DFT-r2SCAN run on barium carbonate [Pmmn] finished: energy separation between the two highest valence bands = 0.00 eV
r2SCAN+rVV10 run on BiSnK [P63mc] finished: energy separation between the two highest valence bands = 0.50 eV